Simulation summary

According to B3LYP-D4/C-PCM with 12 explicit outer waters, [Au(C₂H₉N₂)(OH)]+ in water (linear, singlet, ligand bound by 1 amine N, protonated at amine N; ligand, in any protonation state: ethylenediamine) has a mean bond length from Au to the ligand's amine N of 2.069 Å, a mean bond length from Au to hydroxide of 2.038 Å, a number of hydrogen bonds donated to the outer waters of 6 and a number of hydrogen bonds accepted from the outer waters of 2.